{"formula": "ordered KI0.5Cl0.5", "sg": "P4/mmm, #123", "xc": "PBE+D3(BJ)", "direction-averaged hole mass mh (harmonic mean) [mₑ]": 1.084}
{"formula": "YAlN2", "sg": "P4/nmm, #129", "xc": "GGA-PBE", "direction-averaged hole mass mh (harmonic mean) [mₑ]": 0.416}
{"formula": "BaCu2Se2", "sg": "I4/mmm, #139", "case": "-1.5% biaxial strain in the (001) plane", "xc": "r²SCAN+SOC", "direction-averaged hole mass mh (harmonic mean) [mₑ]": 0.324}
{"formula": "cristobalite-like germanium(IV) selenide", "sg": "I-42d, #122", "xc": "GGA-PBEsol", "direction-averaged hole mass mh (harmonic mean) [mₑ]": 0.382, "Voigt–Reuss–Hill shear modulus [GPa]": 11.18, "E_VRH [GPa]": 27.84, "elastic stiffness constant C11 [GPa]": 34.85, "elastic stiffness constant C12 [GPa]": -0.80, "measured": "GeSe2 (amorphous): shear modulus 11 GPa, Young's modulus 27.5 GPa"}
{"formula": "dipotassium tetrabromopalladate", "sg": "P4/mmm, #123", "case": "+3% uniaxial strain along [001]", "xc": "r²SCAN", "remark": "doubtful", "direction-averaged hole mass mh (harmonic mean) [mₑ]": 3.763}
{"formula": "wurtzite CuCl", "sg": "P63mc", "xc": "GGA-PBEsol", "direction-averaged hole mass mh (harmonic mean) [mₑ]": 0.805, "Voigt–Reuss–Hill shear modulus [GPa]": 10.84, "E_VRH [GPa]": 30.72, "elastic stiffness constant C11 [GPa]": 72.48, "elastic stiffness constant C12 [GPa]": 53.98, "measured": "CuCl (F-43m): hole mass 1.8 m_e (from exciton reduced and total masses, exciton spectroscopy), shear modulus 8.9 GPa, Young's modulus 24.8 GPa"}
{"formula": "2H-Si0.5Ge0.5", "case": "-0.8% biaxial strain in the (0001) plane", "xc": "GGA-PBE", "direction-averaged hole mass mh (harmonic mean) [mₑ]": 0.178}
{"formula": "MgZn3Se4", "sg": "I-42m", "xc": "GGA-PBE", "direction-averaged hole mass mh (harmonic mean) [mₑ]": 0.271}